DFT results

- isolated slab with 6 metal-atom layers built from bulk non-polar Pbcn HfO₂ in the (001) orientation, indexed with a = 4.9 Å, b = 5.7 Å, c = 5.2 Å, coverage of 1 H₂O per 28 Å² on each surface: r²SCAN+rVV10 (remark: not checked against measurements) interlayer relaxation between cation layers 1 and 2 relative to the bulk (numbered from the surface, averaged over both faces) 0.6 %, interlayer relaxation between cation layers 2 and 3 relative to the bulk (numbered from the surface, averaged over both faces) 0.1 %, interlayer relaxation between cation layers 3 and 4 relative to the bulk (numbered from the surface, averaged over both faces) -0.1 %
- freestanding Hf₀.₅Zr₀.₅O₂ membrane with (100) faces and 6 cation layers, derived from the polar oIII polymorph (Pca2_1), polarization along c, alternating Hf/Zr cation planes, biaxially strained by +3%, bare surfaces: r²SCAN+rVV10 (remark: this method missed its lab check; it may have no barrier to the lower form; only metastable) percentage change from bulk in the separation of cation layers 1 and 2 (labelled from the positively polarised face) -4.4 %, percentage change from bulk in the separation of cation layers 2 and 3 (labelled from the positively polarised face) 0.8 %, percentage change from bulk in the separation of cation layers 3 and 4 (labelled from the positively polarised face) 0.5 %, percentage change from bulk in the separation of cation layers 4 and 5 (labelled from the positively polarised face) 0.2 %, percentage change from bulk in the separation of cation layers 5 and 6 (labelled from the positively polarised face) 5.9 %
- antipolar Pbca ZrO₂ (011) slab in vacuum (8 cation layers), indexed with a = 10.1 Å, b = 5.3 Å, c = 5.1 Å, coverage of 3 H₂O per 74 Å² on each surface: r²SCAN+rVV10 (remark: not checked against measurements; sensitive to the arrangement of H) bulk-referenced out-of-plane strain between cation planes 1 and 2 (labeled from the higher-vacuum-level side) -4.1 %, bulk-referenced out-of-plane strain between cation planes 2 and 3 (labeled from the higher-vacuum-level side) 2.2 %, bulk-referenced out-of-plane strain between cation planes 3 and 4 (labeled from the higher-vacuum-level side) -0.8 %, bulk-referenced out-of-plane strain between cation planes 4 and 5 (labeled from the higher-vacuum-level side) 0.7 %, bulk-referenced out-of-plane strain between cation planes 5 and 6 (labeled from the higher-vacuum-level side) -0.7 %, bulk-referenced out-of-plane strain between cation planes 6 and 7 (labeled from the higher-vacuum-level side) 2.2 %